First-principles data

LuYTa2O8 [No. 3] by DD-RSH-CAM+SOC → calculated energy gap 7.05 eV
chromium diarsenide [No. 194] by SOGGA11 → cell volume per atom 17.4 Å^3/atom
Cu2NiZrO4 [No. 10] by r²SCAN → crystallographic density D_x 5.746 g/cm3, mean nearest-neighbour distance 1.890 angstrom, a-axis lattice constant 5.288 angstrom, unit-cell parameter b 3.230 angstrom, unit-cell edge length c 6.007 angstrom, interaxial angle β in the conventional cell 106.2 degrees
Ga7NP6 [No. 119] by PBEsol → min. optical phonon freq. at Γ (imag. as negative) 60.50 1/cm
WTiSiGe3 [Amm2] by optB86b-vdW → mean density of states in a window of roughly ±0.2 eV centred on E_F 0.394 states/eV per atom
Mg3Zn5O8 [No. 156] by HSE03 → calculated energy gap 2.81 eV
Pd6Te3Se [R3] by PBEsol → B_0 97 GPa
HgZnS2 [Pmn21] by r2SCAN-L → electron effective mass 0.10 mₑ